compound; space group; case; theory; remark; result
beta-NiH; -; (001) face, 7.4 Å film; BLYP; doubtful; electronic DOS in a window of about ±0.2 eV centered on the Fermi energy 0.566 states/eV per atom
L10 PtFe; P4/mmm; (110) surface, 9.5 Å film; DFT-PBEsol; -; "electronic DOS in a window of about ±0.2 eV centered on the Fermi energy 0.885 states/eV per atom; degree of spin polarisation around E_F -49.67 %; highest spin moment of any atom 3.037 Bohr magnetons"
FePtNi2; P-6m2; (11-20) surface, 5.3 Å film; DFT-PBE; -; "electronic DOS in a window of about ±0.2 eV centered on the Fermi energy 1.148 states/eV per atom; degree of spin polarisation around E_F -72.88 %; highest spin moment of any atom 2.993 Bohr magnetons"
ZrAlN2; P-3m1; -; DFT-PBE; -; "electronic DOS in a window of about ±0.2 eV centered on the Fermi energy 0.248 states/eV per atom; average electron speed at the Fermi level 6.903 10⁵ m/s"
L10 NiFe; P4/mmm; (110) face, 8.7 Å film; DFT-PBEsol; -; "electronic DOS in a window of about ±0.2 eV centered on the Fermi energy 0.906 states/eV per atom; degree of spin polarisation around E_F -52.28 %; highest spin moment of any atom 2.905 Bohr magnetons"
Ta2NbP3; -; (10-10) film, about 10 Å thick ({11-20} on the underlying hexagonal axes), with Zr for the outermost Ta; DFT (LDA); -; electronic DOS in a window of about ±0.2 eV centered on the Fermi energy 0.701 states/eV per atom
SnMgTiTe4; R3m; -; rev-vdW-DF2; -; "electronic DOS in a window of about ±0.2 eV centered on the Fermi energy 0.519 states/eV per atom; degree of spin polarisation around E_F 54.89 %; highest spin moment of any atom 0.390 Bohr magnetons"
TiVO4; Cmmm; -; DFT-PBE; -; "electronic DOS in a window of about ±0.2 eV centered on the Fermi energy 0.462 states/eV per atom; degree of spin polarisation around E_F 99.71 %; highest spin moment of any atom 0.912 Bohr magnetons"
TaS; P-6m2; (11-20) face, 9.8 Å film; DFT-PBE; -; electronic DOS in a window of about ±0.2 eV centered on the Fermi energy 0.651 states/eV per atom
Mn3Sn; P63/mmc; (0001) face, 8.5 Å film; DFT-PBEsol; -; "electronic DOS in a window of about ±0.2 eV centered on the Fermi energy 1.127 states/eV per atom; degree of spin polarisation around E_F -5.08 %; highest spin moment of any atom 2.700 Bohr magnetons"
LaAlGe; I41md; -; DFT-PBE; doubtful; electronic DOS in a window of about ±0.2 eV centered on the Fermi energy 0.129 states/eV per atom
ScTaFe2; Fm-3m; -; DFT-PBEsol; doubtful; "electronic DOS in a window of about ±0.2 eV centered on the Fermi energy 0.296 states/eV per atom; average electron speed at the Fermi level 2.527 10⁵ m/s"
WGeSi; -; (110) film, about 9 Å thick, with C for the outermost Ge; DFT-PBEsol; -; electronic DOS in a window of about ±0.2 eV centered on the Fermi energy 0.555 states/eV per atom
CoCuGaAs; Pmn21; -; DFT-PBEsol; -; electronic DOS in a window of about ±0.2 eV centered on the Fermi energy 0.404 states/eV per atom
NiPt; C2/m; (100) face, 8.7 Å film; DFT-PBE; -; "electronic DOS in a window of about ±0.2 eV centered on the Fermi energy 1.627 states/eV per atom; degree of spin polarisation around E_F -63.08 %; highest spin moment of any atom 0.858 Bohr magnetons"
LaRu2P2; I4/mmm; (101) face, 7.5 Å film; DFT (LDA); -; electronic DOS in a window of about ±0.2 eV centered on the Fermi energy 0.789 states/eV per atom
TiS; -; film with its surfaces parallel to the (10-10) planes, about 8 Å thick; DFT-PBE; -; electronic DOS in a window of about ±0.2 eV centered on the Fermi energy 1.213 states/eV per atom
Ru2Ir; -; film with its surfaces parallel to the (0001) planes, about 13 Å thick ({111} on the underlying cubic axes); PW91; -; electronic DOS in a window of about ±0.2 eV centered on the Fermi energy 1.170 states/eV per atom
fcc Th; -; (110) face, 7.0 Å film; WC; doubtful; electronic DOS in a window of about ±0.2 eV centered on the Fermi energy 1.639 states/eV per atom
Ta2NbSi6; C222; (001) face, 19.7 Å film; DFT-PBE; -; electronic DOS in a window of about ±0.2 eV centered on the Fermi energy 0.561 states/eV per atom
Li4RhH4; I4/m; -; DFT-PBE; -; electronic DOS in a window of about ±0.2 eV centered on the Fermi energy 0.139 states/eV per atom
FeNiCu; P3m1; (11-20) face, 6.2 Å film; DFT-PBEsol; -; "electronic DOS in a window of about ±0.2 eV centered on the Fermi energy 0.866 states/eV per atom; degree of spin polarisation around E_F -56.24 %; highest spin moment of any atom 2.869 Bohr magnetons"
MgAg2; Cmcm; (001) face, 9.5 Å film; DFT-r2SCAN; -; electronic DOS in a window of about ±0.2 eV centered on the Fermi energy 0.291 states/eV per atom
TiWO4; I-4m2; -; r²SCAN+SOC; -; electronic DOS in a window of about ±0.2 eV centered on the Fermi energy 0.303 states/eV per atom